First-principles data

Calculations on an O atom (bonded to 4 Zn; 3.88 Å from the defect) at an O vacancy (charge +2; the missing O was bonded to 1 Ga and 3 Zn; nearest metals Zn at 2.2 Å, Ga at 2.3 Å, Zn at 2.5 Å, Zn at 2.6 Å and Ga at 3.1 Å) in amorphous 1:3:6 indium-gallium-zinc oxide with LAK on r2SCAN geometries (remark: such values missed their lab check; a learned potential made the glass; includes a lasting rearrangement of the glass) yield a C_Q(¹⁷O) of 2.30 MHz.

Calculations on a free-standing (110) film of 6 cation layers cut from rutile (P42/mnm) TiO2 (2×1 cell, bare, doped with 2 Al for Ti and 1 O vacancy per 38 Å² cell, dopants in the second cation layer) with one-shot HSE06 on r2SCAN+rVV10 orbitals and geometries (remark: the same calculation in r2SCAN+rVV10 missed its lab check) yield a ΔE_seg vs. mid-slab site (< 0 if segregation is favored) of 0.038 eV per Al.

Calculations on the etch step (*Ge)2GeCl2 + HCl(g) → (*Ge)GeCl3 + *GeH (HCl breaking the Ge-Ge back bond; once the site has reacted with 1 HCl) on H/Ge(111) at a coverage of one H on every top-layer Ge atom (1.25 nm² cell) with transition-state theory on HSE06-D3(BJ)//r2SCAN+rVV10 (remark: r2SCAN+rVV10 missed its lab check on barriers) yield a base-10 logarithm of the reaction rate in s⁻¹ per unoccupied site, starting from the gaseous reactant at 1 Torr and 25 °C of -23.9, a base-10 logarithm of the reaction rate in s⁻¹ per unoccupied site, starting from the gaseous reactant at 1 Torr and 250 °C of -12.2, a base-10 logarithm of the reaction rate in s⁻¹ per unoccupied site, starting from the gaseous reactant at 1 Torr and 600 °C of -5.8, a log10(k/s⁻¹) for barrier crossing from the adsorbed state at 25 °C of -18.9, a log10(k/s⁻¹) for barrier crossing from the adsorbed state at 250 °C of -5.5 and a log10(k/s⁻¹) for barrier crossing from the adsorbed state at 600 °C of 1.7.

With harmonic transition-state theory on r2SCAN+rVV10//rev-vdW-DF2, we obtain for the step RuF5* + H* → RuF4* + HF* on Ru(0001) with a preadsorbed H coverage of 11.8 nm⁻² (1.02 nm² cell) (remark: the same calculation in rev-vdW-DF2 missed its lab check on clean surfaces' barriers; only an estimate, as no saddle converged; may be too fast, as any rise to the separated fragments isn't counted) a common logarithm of the rate constant of the forward reaction in s⁻¹ per site, at 200 °C and unit coverages of -3.6, a common logarithm of the rate constant of the forward reaction in s⁻¹ per site, at 300 °C and unit coverages of -0.6 and a common logarithm of the rate constant of the forward reaction in s⁻¹ per site, at 400 °C and unit coverages of 1.6.

Calculations on interstitial Mg in Ti3SiC2 (#194) with RPBE on r2SCAN geometries (remark: not checked against measurements; a lower, disordered structure isn't counted; it pushes an atom of Si off its site) yield a solution energy of Mg relative to bulk Mg of 2.45 eV.

Calculations on an In atom (bonded to 6 O at 2.07 to 2.53 Å) in amorphous In-Ga-O with In:Ga = 1:2 (defect-free, quenched sample 4) with LAK on r2SCAN geometries (remark: such values missed their lab check, which had only other elements; a learned potential made the glass) yield a ¹¹⁵In quadrupolar coupling constant C_Q of -164 MHz.

Calculations on an O vacancy with added H near the interface of SiO2 on the polar faces of 4H-SiC (5.0 Å into the amorphous SiO2 from interface 1, the Si face, (0001), of 4H-SiC against SiO2) with HSE06 (remark: one site in one model; one charge is only metastable; this method missed its lab check) yield a thermodynamic charge-state transition energy (0/-1) measured from the valence band top of 4H-SiC of 3.20 eV.

With HSE06, we obtain for a vacancy of O next to interstitial H in α-quartz SiO2 (P3221) (net spin 0 μB at charge +3 and 1 μB at charge +2) (remark: one charge is never the lowest (negative U); the pair isn't bound at some charges; an unsure charge correction; other motions may carry the capture; the carrier changes its orbital on the way; such barriers missed their lab check, and real ones can be far lower) an electron capture barrier from Marcus theory (initial charge state +3) of 0.64 eV.

Calculations on an Os adatom on bare MgO(100) with r2SCAN+rVV10 (remark: this method missed its lab check on barriers; functionals disagree on its spin) yield a lowest-barrier direction's hop activation energy of 0.571 eV.

Calculations on the product adduct in the gas-phase ligand-exchange reaction of RuCl4 with Al(C2H5)3 to give Ru(C2H5)Cl3 and Al(C2H5)2Cl (singlet) with ωB97X-D3(BJ) yield an additional inter-reactant Ru–C bond distance of 2.32 Å, a Mayer bond index of the additional Ru–C bond joining the two reactants of 0.29, an additional inter-reactant Ru–H bond distance of 1.85 Å, a Mayer bond index of the additional Ru–H bond joining the two reactants of 0.26, an additional inter-reactant Cl–Al bond distance of 2.32 Å and a Mayer bond index of the additional Cl–Al bond joining the two reactants of 0.55.

Calculations on the splitting of surface-bound CH3CH2I into surface-bound C2H5 and I on the rhodium (111) surface already carrying 1.9 cyclopentadienyl ligands per square nanometer (1.57 nm² cell) with RPBE//rev-vdW-DF2 (remark: not checked against measurements) yield a reaction energy at infinite separation of the adsorbed species of -1.28 eV.

With r2SCAN+rVV10, we obtain for the etch step ClF3(g) → ClF2 (on 1 As and 1 In) + F (on 1 In) (ClF3 breaking its Cl-F bond) on InAs(110) (clean surface) (1.57 nm² cell) a ΔZPE_rxn (separated reactants → product) of -0.02 eV.

Calculations on interstitial Co in alpha-Al2O3 (charge 0, spin 1/2, about C1 symmetry, nucleus: O with 4 Al at 1.82 to 2.22 Å and 1 Co at 1.97 Å, 1.97 Å from the atom with the most spin) with HSE06 (remark: this charge is never the stable one) yield an isotropic hyperfine parameter a for ¹⁷O of -0.66 MHz, an anisotropic ¹⁷O hyperfine coupling constant b (A∥ = a + 2b) of -4.46 MHz, a CQ(¹⁷O) of 0.95 MHz, a quadrupole asymmetry parameter of 0.41, an atomic spin population (Voronoi partitioning) of 0.007 electrons and a p-projected spin magnetization within the atom's PAW sphere of 0.004 electrons.

With PBEsol on r2SCAN+rVV10 geometries, we obtain for a substrate-free Hf0.5Zr0.5O2 film with a thickness of 8 cation layers, cut parallel to the (101) plane of the polar Pca21 crystal (polar axis c, Hf and Zr in alternate planes, with 3 HCl taken up on each face per 37 Å² cell) (remark: not checked against measurements; it may have no barrier to the lower form; sensitive to the arrangement of H; only metastable) a vacuum level step across the film (positive-polarization side minus negative-polarization side) of -0.44 eV.

Calculations on gaseous CoCp(PMe3) (name: (cyclopentadienyl)(trimethylphosphine)cobalt) with ωB97M-V without VV10//ωB97X-D3(BJ) yield a μ_tot of 4.21 D.

Calculations on the removal of one surface atom as Zr(g) on bare ZrN(100) following oxygen adsorption, 4.8 × 10¹⁴ cm⁻² O added (0.84 nm² cell) with r2SCAN+rVV10 (remark: not checked against measurements; a rebuilt layer, which a real surface needn't reach; an upper bound) yield an E_removal (easiest site found, any ligands from the surface) of 10.31 eV.

Calculations on iron at the coincidence-lattice interface of molybdenum (110) with the (0001) face of β-phase Si3N4 (substituting on the most open Mo site, one solute atom per 1.05 nm², matched at 15:2 surface cells, rotated by 19.5°, Si3N4 strained by 3.6% and 1.5%) with r2SCAN (remark: not checked against measurements; an idealized interface, with no sites tried inside the Si3N4) yield an impurity segregation energy with respect to the substitutional position in bulk Mo (negative = attractive) of -0.31 eV.

With RPBE//rev-vdW-DF2, we obtain for the reaction Co(acac)3* → Co(acac)2* + acac* on Co/Si-terminated CoSi2(110) (acac: acetylacetonate) (remark: this method puts whole depositions too far uphill) a reaction energy at infinite separation of the adsorbed species of -1.95 eV.

With HSE06 on r2SCAN geometries, we obtain for an O atom (bonded to 3 Ga; 3.31 Å from the defect) at an O vacancy (charge +2; the missing O was bonded to 2 Ga and 1 Zn; nearest metals Ga at 1.9 Å, Zn at 2.1 Å, Ga at 2.6 Å, Ga at 3.4 Å and Ga at 3.4 Å) in amorphous In-Ga-Zn oxide (In:Ga:Zn = 1:4:1) (remark: such values missed their lab check; a learned potential made the glass; includes a lasting rearrangement of the glass) a C_Q(¹⁷O) of 4.72 MHz.

Calculations on the etch step (*As)2(*AsCl)GaCl → the surface without it + GaCl(g) (GaCl leaving; once the site has reacted with 1 Cl2) on GaAs(110) (clean surface) (1.35 nm² cell) with RPBE//r2SCAN+rVV10 (remark: not checked against measurements; it's only for a move to another site) yield a ΔE to the adsorbed products, before desorption of 0.91 eV.

With r2SCAN+rVV10, we obtain for Hf0.25Zr0.75O2:Al (Pca2₁, 6.25% cation-site substitution, 1.56% of O sites vacant for charge balance) (stress-free, one quasi-random Zr23Hf7Al2O63 cell, uniform polarization reversal with oxygen crossing the cation planes, through Pbcm) (remark: not checked against measurements) a polarisation switching barrier of 133.0 meV per formula unit, a ΔE(reversed − initial), same dopant site occupancy of 13.8 meV per formula unit and a spontaneous polarisation along c, taken as half the switched charge of 73.7 μC/cm2.

With rev-vdW-DF2//r2SCAN+rVV10, we obtain for the reaction I* + H* → HI(g) (recombinative desorption) at two neighbouring top atoms (Ge-I and Ge-H) on otherwise H-terminated Si(111) (1.15 nm² cell) (remark: not checked against measurements) a reaction energy to the separated products of 2.71 eV.

Calculations on the reaction WOF4(g) + 3/2 N2H4(g) → W(s) + 3/2 N2(g) + H2O(g) + 4 HF(g) with r2SCAN+rVV10//rev-vdW-DF2 (remark: this method missed its lab check, putting depositions too far uphill) yield a ΔE_elec of reaction of 1.99 eV, a ΔG at 200 °C with each gas at 1 bar of -0.93 eV, a ΔG at 300 °C with each gas at 1 bar of -1.47 eV and a ΔG at 400 °C with each gas at 1 bar of -2.03 eV.

Calculations on vacancy-mediated vanadium diffusion in intermetallic Ni2Al3 (#164) (on Ni's site, paired with a vacancy of Ni) with r2SCAN (remark: this method missed its lab check; an upper bound) yield an extrinsic diffusion activation energy (fixed vacancy concentration) of 1.84 eV.